First-principles data

reaction Ir(hfac)(CO)2* → Ir(CO)2* + hfac* on Ir(111) precovered with 7.4 Si per nm², 1.61 nm² cell, hfac: hexafluoroacetylacetonate by rev-vdW-DF2 (remark: this method missed its lab check on clean surfaces' barriers; the surface itself rearranges; only an estimate, as no saddle converged) → transition-state energy relative to the adsorbed reactant 1.39 eV
the reaction Rh(hfac)(CO)2* → Rh(hfac)(CO)* + CO* on Rh(111) precovered with 0.6 hfac per nm², 1.57 nm² cell, hfac: hexafluoroacetylacetonate by optB88-vdW//rev-vdW-DF2 (remark: the same calculation in rev-vdW-DF2 missed its lab check on clean surfaces' barriers) → transition-state energy relative to the adsorbed reactant 0.38 eV, Ea,app (from the gas-phase reactant) -2.96 eV, transition-state energy relative to that on the clean surface, both referenced to the gas phase 0.08 eV
elementary step MoF6* → MoF5* + F* on Si-covered Mo(321) with 5.4 preadsorbed Si atoms per nm², 1.11 nm² cell by r²SCAN+rVV10//rev-vdW-DF2 (remark: the same calculation in rev-vdW-DF2 missed its lab check on clean surfaces' barriers; further bonds break past the saddle) → transition-state energy relative to the adsorbed reactant 0.37 eV, Ea,app (from the gas-phase reactant) -2.30 eV
splitting of Hf(NH3)Br* into HfBr* + NH3* on the mixed hafnium/nitrogen-terminated HfN(100) surface by RPBE//rev-vdW-DF2 → transition-state energy relative to the adsorbed reactant 0.94 eV